DFT results

| Formula | System | Method | Remark | C 1s binding energy (referenced to the vacuum level of the adsorbate-free surface, calibrated to one measured line) [eV] |
|---|---|---|---|---|
| OH-terminated α-cristobalite SiO2(101) bearing 4.9 single Si–OH groups per square nanometer | C atom (in C2H2; bonded to H and C, and to Si of the surface) of reacted C2H2 (turned into C2H3O (with OH from the slab, on Si)), θ = 0.61 nm⁻² | r2SCAN ΔSCF on r2SCAN+rVV10 geometries | its lab check passed, but had no case like this; other products may be lower | 289.55 |